Within DFT-PBEsol, Pb4Cd3S3Se4 (Cm) is found to have an average distance from S to its 6 nearest neighbors of 2.889 Å.
Within DFT-r2SCAN, a neutral vanadium-on-Hf antisite (site 2 of 2) in Hf2TiVO8 (No. 47) (36-atom supercell, referenced to the pure elements) (remark: doubtful) is found to have a formation energy E_f of 3.71 eV.
Within DFT-HSE06, La8P3NS3 (No. 166) is found to have an average DOS within approximately ±0.4 eV of the Fermi level of 0.442 states/eV per atom.
the SrRuIrGa2 (100) surface (No. 119) (6.4 Å slab) was studied in DFT-r2SCAN, where its surface energy equals 1.58 J/m^2.
BaAu3Si (R3m) was studied in DFT (LDA), where its average DOS within approximately ±0.2 eV of the Fermi level equals 0.304 states/eV per atom.
Within DFT-PBEsol, the YScIrNi (110) surface (No. 216) (4.6 Å slab) is found to have a surface energy of 1.26 J/m^2.
Within DFT-PBEsol, V_Bi^{×} in BaCaBiBr (No. 166) (32 atoms/cell) (remark: doubtful) is found to have a calculated width of the largest electronic gap close to E_F of 0.551 eV.
Au_Pd in Ba4Pd3 (No. 220) (site fraction 1/12) was studied in optPBE-vdW (remark: doubtful: it includes the strain energy of another functional's geometry), where its substitution energy E_sub equals -0.34 eV.
Within BEEF-vdW, V_Nb^{×} in Hf2TaNbC4 (No. 166) (32 atoms/cell) is found to have an average DOS within approximately ±0.4 eV of the Fermi level of 0.262 states/eV per atom.
Ga_Si in Zn2SiO5 (No. 44) (site fraction 1/4) was studied in DFT (LDA) (remark: doubtful: the moment doesn't fit the electron count, so bands are partly filled on this k-mesh), where its total spin moment m_s of the cell equals 0.599 Bohr magnetons and its largest on-site spin moment equals 0.238 Bohr magnetons.
Within PET-MAD-S 1.6+D3(BJ) (machine-learned potential), Cu2HfS3 (C2/m) is found to have a cell volume per atom of 18.0 A^3/atom.
Within DFT-r2SCAN, the GaAl3P3As (11-20) surface (No. 156) (3.9 Å slab) is found to have an EA of 3.67 eV.
WSi (P4/nmm) was studied in DFT-PBEsol, where its cell volume per atom equals 13.9 A^3/atom.
Within DFT-r2SCAN, a (110) film of WCr3 (about 8 Å thick, with Fe for the outermost Cr) (remark: doubtful) is found to have a workfunction of 4.95 eV.
Within DFT (LDA), NbSe2I2 (No. 12) (remark: doubtful: it includes the strain energy of another functional's geometry) is found to have a formation energy per atom of -0.79 eV/atom.
the K2Ag2GeSe4 (001) surface (No. 70) (10.7 Å slab) was studied in DFT-PBEsol, where its EA equals 3.39 eV.
the Sc3Rh2PdGa3 (10-10) surface (No. 189) (12.4 Å slab) was studied in optB88-vdW (remark: doubtful: it includes the strain energy of another functional's geometry), where its surface energy equals 1.75 J/m^2.
Within BEEF-vdW, V_In^{×} (site 1 of 7) in In7GaAsSb7 (No. 1) (48 atoms/cell) (remark: doubtful: the moment doesn't fit the electron count, so bands are partly filled on this k-mesh) is found to have a total spin moment m_s of the cell of 0.692 Bohr magnetons and a largest on-site spin moment of 0.045 Bohr magnetons.
Within r2SCAN+SOC, Sc2NiAl8 (No. 123) is found to have an average DOS within approximately ±0.4 eV of the Fermi level of 0.303 states/eV per atom.
Within r2SCAN+D3(BJ), Hf substituting for Mo in 2H-MoSe2 (P63/mmc) (1 in 8) is found to have a cell parameter a of 3.348 Å, a c-axis length of 12.88 Å, an average distance from the impurity site to the 6 nearest atoms of 2.602 Å and a volumetric strain based on volume per atom of 1.833 %.
HfTi2VO8 (Cm) was studied in DFT-PBEsol, where its largest on-site spin moment equals 0.725 Bohr magnetons.
Within DFT-r2SCAN, V_N^{×} in LaPdGaN (No. 129) (32 atoms/cell) is found to have an average DOS within approximately ±0.4 eV of the Fermi level of 0.372 states/eV per atom.
Within DFT-r2SCAN, F_O in FrCuO (No. 63) (12.5% F doping) (remark: doubtful) is found to have a total spin moment m_s of the cell of 0.259 Bohr magnetons and a largest on-site spin moment of 0.034 Bohr magnetons.
Cu_Rh in La2Rh3Au (No. 166) (site fraction 1/12) was studied in DFT-PBEsol, where its average DOS within approximately ±0.4 eV of the Fermi level equals 0.647 states/eV per atom.